MgZn3O4 (R3m)
functional: SevenNet-0 (machine-learned potential)
formation energy per atom: -1.8 eV/atom

perovskite-type RbNbO3 (Amm2), -4.5% biaxial strain in the (001) plane, other dimensions held
functional: GW (G0W0@PBE)
calculated band-gap energy: 3.3 eV